According to DFT-r2SCAN, trigonal ScAl2Ge2 (No. 164) has a density ρ of 4.23 g/cm^3, a cohesion energy of 4.17 eV atom⁻¹ and a N(EF) of 0.356 per eV per atom.